With DFT-PBEsol, we obtain for MoSi2-type FeAl2 (I4/mmm) an atomic volume of 12.5 Å³ per atom.
With DFT-PBEsol, we obtain for SnSi4Ge5 (I-4m2) (+2% uniaxial strain along [001]) (remark: doubtful: the gap is so narrow that the bands may be inverted) an electron effective mass m* of 0.26 m₀.
With PET-MAD-S 1.6 (machine-learned potential), we obtain for InSc3Al2N6 (P3m1) an atomic volume of 13.2 Å³ per atom.
With r²SCAN+rVV10, we obtain for Fe$_{2}$Th (Fd$\bar{3}$m) (pressure: 3 GPa) a calculated band gap E$_{g}$ of 0.00 eV.